Computed values

Compound & Symmetry & Method & Formation energy from the elements [eV per atom] \\
\hline
Co₃Ge₇ & Im3̄m & r2SCAN meta-GGA & 0.04 \\
Sr2Bi2ZnTi3O12 & Cm & r2SCANh & -2.70 \\